Simulation summary

crystal  symmetry  system  theory  result
BaBiAlS4  P21/c, monoclinic  compare: mixture  PBE  V_atom (PBE) 27.71 Å³/atom; energy of formation calculated with the PBE functional -1.173 eV/atom
TlNbO3  Fd-3m  -  r2SCAN  formation energy -2.32 eV/atom
ScNbNi2Sn2  I-42d, tetragonal  -  PBE  average volume per atom 18.6 Å³/atom
ordered K0.5Li0.5NbO3  P-3, trigonal  -  r2SCAN+rVV10  mass density 3.70 g/cc; cohesive energy 6.06 eV/atom